## Pb2Te5Ti2 (P-3m1)
rVV10 results
V/N: 30.1 Å³ per atom

## Hf7V (P-6m2)
DFT-PBEsol results
remark: doubtful
V/N: 20.7 Å³ per atom

## O6SnSr2Ti (I4/m), +3% uniaxial strain along [110]
rigid-ion Morse (force field) results
remark: doubtful
V/N: 12.9 Å³ per atom

## In2Ga3Sb3N8 (Pm)
rSCAN results
V/N: 15.0 Å³ per atom